theta-aluminum(III) oxide, F_{O} center, charge 0, spin 1/2, on the O site with 3 Al at a mean 1.79 Å, about Cs symmetry, nucleus: O with 3 Al at 1.76 to 1.87 Å, 3.05 Å from the atom with the most spin; PBEsol on HSE06 geometries (remark: this charge is never the stable one); ¹⁷O A_iso -33.0 MHz; oxygen-17 anisotropic hyperfine constant b, defined by A∥ = a + 2b -3.38 MHz; electric quadrupole interaction constant eQV_zz/h of O-17 2.92 MHz; local spin population from Voronoi analysis 0.041 electrons
monoclinic hafnium(IV) oxide, V_{Hf} center, charge -1, spin 1/2, about C1 symmetry, nucleus: O with 3 Hf at 2.06 to 2.09 Å, 2.89 Å from the atom with the most spin; r2SCAN on HSE06 geometries (remark: the state is in doubt; in a test radical the isotropic part was over 25% off the all-electron value); ¹⁷O A_iso -5.13 MHz; oxygen-17 anisotropic hyperfine constant b, defined by A∥ = a + 2b -3.16 MHz
ordered Hf0.5Zr0.5O2 in Pc, monoclinic, Cu_{Hf} center, polar orthorhombic phase, Hf and Zr in alternate (001) planes, charge +1, spin 2, about C1 symmetry, nucleus: O with 1 Cu at 1.95 Å, 1 Hf at 2.13 Å and 2 Zr at 2.15 to 2.28 Å, 1.95 Å from the atom with the most spin; PBEsol on HSE06 geometries (remark: this charge is never the stable one; a lower, rearranged state exists; not a gapped ground state in this method); ¹⁷O A_iso -11.6 MHz; oxygen-17 anisotropic hyperfine constant b, defined by A∥ = a + 2b -8.02 MHz; electric quadrupole interaction constant eQV_zz/h of O-17 -3.27 MHz; local spin population from Voronoi analysis 0.199 electrons
β-gallium sesquioxide in C2/m, monoclinic, N_{O}–V_{Ga} center, charge -1, spin 1/2, on the Ga site with 4 O at a mean 1.84 Å and the O site with 3 Ga at a mean 1.87 Å, about C1 symmetry, nucleus: O with 1 N at 1.34 Å and 1 Ga at 2.05 Å, 1.34 Å from the atom with the most spin; HSE06 (remark: this charge is never the stable one); ¹⁷O A_iso -27.2 MHz; oxygen-17 anisotropic hyperfine constant b, defined by A∥ = a + 2b -44.2 MHz; electric quadrupole interaction constant eQV_zz/h of O-17 -12.0 MHz; EFG asymmetry parameter η 0.54; local spin population from Voronoi analysis 0.249 electrons; s-orbital spin population in the atom's PAW sphere 0.005 electrons
low quartz (silicon(IV) oxide), Cr_{Si} center, charge -2, spin 2, about C2 symmetry, nucleus: O with 1 Si at 1.55 Å and 1 Cr at 1.97 Å, 1.97 Å from the atom with the most spin, mean of 2 alike; r2SCAN on HSE06 geometries (remark: in a test radical the isotropic part was over 25% off the all-electron value); ¹⁷O A_iso -2.95 MHz; oxygen-17 anisotropic hyperfine constant b, defined by A∥ = a + 2b -1.04 MHz
indium gallium zinc oxide in P2/m, monoclinic, N_{O}–V_{In} center, Ga and Zn ordered in rows, charge 0, spin 1, on the In site with 6 O at a mean 2.19 Å and the O site with 1 Ga and 3 In at a mean 2.15 Å, about C1 symmetry, nucleus: O with 2 Ga at 1.87 to 2.19 Å and 2 Zn at 1.95 to 1.97 Å, 3.06 Å from the atom with the most spin; DD-PBE0 on HSE06 geometries; ¹⁷O A_iso -5.76 MHz; oxygen-17 anisotropic hyperfine constant b, defined by A∥ = a + 2b -1.75 MHz; local spin population from Voronoi analysis 0.020 electrons
wurtzite zinc monoxide, Ga_{Zn}–V_{Zn} center, charge 0, spin 1/2, about C1 symmetry, nucleus: O with 4 Zn at 1.96 to 1.99 Å, 3.01 Å from the atom with the most spin, the higher in isotropic coupling's size of 2 such; DD-PBE0 on HSE06 geometries; ¹⁷O A_iso -4.02 MHz; oxygen-17 anisotropic hyperfine constant b, defined by A∥ = a + 2b -6.04 MHz; electric quadrupole interaction constant eQV_zz/h of O-17 -0.57 MHz; local spin population from Voronoi analysis 0.033 electrons
monoclinic ZrO2 in P21/c, interstitial C, charge +3, spin 1/2, about C1 symmetry, nucleus: O with 4 Zr at 2.10 to 2.32 Å, 2.48 Å from the atom with the most spin; r2SCAN on HSE06 geometries (remark: this charge is never the stable one; in a test radical the isotropic part was over 25% off the all-electron value); ¹⁷O A_iso -21.2 MHz; oxygen-17 anisotropic hyperfine constant b, defined by A∥ = a + 2b -5.99 MHz
HfSiO4 in I41/amd, vacancy of O next to a vacancy of Si, charge -1, spin 1/2, about C1 symmetry, nucleus: O with 1 Si at 1.62 Å and 2 Hf at 2.25 to 2.27 Å, 2.22 Å from the atom with the most spin; r2SCAN on HSE06 geometries (remark: this charge is never the stable one; in a test radical the isotropic part was over 25% off the all-electron value); ¹⁷O A_iso -81.0 MHz; oxygen-17 anisotropic hyperfine constant b, defined by A∥ = a + 2b -15.0 MHz
bixbyite diindium trioxide, Ca_{In} center, charge 0, spin 1/2, on the In site with 6 O at a mean 2.18 Å, about C1 symmetry, nucleus: O with 4 In at 2.12 to 2.25 Å, 2.71 Å from the atom with the most spin; HSE06 (remark: a lower, rearranged state exists); ¹⁷O A_iso -8.06 MHz; oxygen-17 anisotropic hyperfine constant b, defined by A∥ = a + 2b -15.9 MHz; electric quadrupole interaction constant eQV_zz/h of O-17 -2.61 MHz; EFG asymmetry parameter η 0.20; local spin population from Voronoi analysis 0.089 electrons; s-orbital spin population in the atom's PAW sphere 0.002 electrons
anatase (titanium(IV) oxide), Cu_{Ti} center, charge +1, spin 2, about Cs symmetry, nucleus: O with 3 Ti at 1.90 to 2.04 Å, 3.87 Å from the atom with the most spin, mean of 2 alike; PBEsol on HSE06 geometries (remark: a lower, rearranged state exists); ¹⁷O A_iso -2.11 MHz; oxygen-17 anisotropic hyperfine constant b, defined by A∥ = a + 2b -2.93 MHz; electric quadrupole interaction constant eQV_zz/h of O-17 1.16 MHz; local spin population from Voronoi analysis 0.085 electrons